Calculated properties

## FePtNi [Cm], neutral Ni vacancy (next to 3 Fe, 3 Ni and 6 Pt), 36-atom cell, from the pure elements
r2SCAN results
remark: doubtful: it includes the strain energy of another functional's geometry
defect formation enthalpy ΔHf: 1.4 eV

## hexagonal ScCu2N2I [P-6m2], neutral Cu vacancy, 24-atom cell, from the pure elements
LDA results
remark: doubtful: it includes the strain energy of another functional's geometry
defect formation enthalpy ΔHf: 1.2 eV

## trigonal Cd4SSeTe2 [P3m1], neutral Cd vacancy (next to 4 Te), 32-atom cell, from the pure elements
PET-OMat-S (machine-learned potential) results
defect formation enthalpy ΔHf: 2.1 eV

## rhombohedral InBP2 [R3m], neutral B antisite on the P site (4-fold site), 28-atom cell, from the pure elements
LDA results
remark: doubtful: it includes the strain energy of another functional's geometry
defect formation enthalpy ΔHf: 1.3 eV